Within DFT (r2SCAN), the zirconium cobalt germanide ZrCo3Ge2 in C2/m, #12 is found to have a magnetic moment of 0.0 μB per atom.
TiPdCu2Zn intermetallic in P2_1/m, #11 was studied in DFT (r2SCAN), where its magnetic moment equals 0.1 μB per atom.
VRuRhGa in P4mm was studied in DFT (r2SCAN), where its magnetic moment equals 0.3 μB per atom.
the rubidium nickel bromide Rb2NiBr6 in Fm-3m, #225 was studied in r2SCAN+U+rVV10, where its magnetic moment equals 0.0 μB per atom.
Cu4Ge3SiO12 in Pmm2, #25 was studied in r2SCAN+U+rVV10, where its magnetic moment equals 0.0 μB per atom.
Within DFT (r2SCAN), MnPdCu2 intermetallic in P4/mmm, #123 is found to have a magnetic moment of 1.2 μB per atom.
Within DFT (r2SCAN), VAgAl2 intermetallic in P4/mmm, #123 is found to have a magnetic moment of 0.0 μB per atom.
Within DFT (r2SCAN), the niobium vanadium antimonide Nb3V3Sb2 in R32, #155 is found to have a magnetic moment of 0.0 μB per atom.
Within DFT (r2SCAN), YCoSi in P4/nmm is found to have a magnetic moment of 0.0 μB per atom.
Within DFT (r2SCAN), the nickel gold sulfide NiAuS2 in R-3m, #166 is found to have a magnetic moment of 0.0 μB per atom.
the thallium lead neptunium bromide TlPbNpBr6 in Cc, #9 was studied in r2SCAN+rVV10, where its magnetic moment equals 0.0 μB per atom.
ZnVO(SeO3)2 in P21/c was studied in r2SCAN+U, where its magnetic moment equals 0.0 μB per atom.
CrSeBr in P3m1 was studied in r2SCAN+rVV10, where its magnetic moment equals 1.0 μB per atom.
Within DFT (r2SCAN), Pu2Pt intermetallic in Pnma, #62 is found to have a magnetic moment of 4.0 μB per atom.
the chromium cobalt phosphide Cr3CoP4 in Pm, #6 was studied in DFT (r2SCAN), where its magnetic moment equals 0.4 μB per atom.
Within DFT (r2SCAN), HfZrCr4 in F222 is found to have a magnetic moment of 0.0 μB per atom.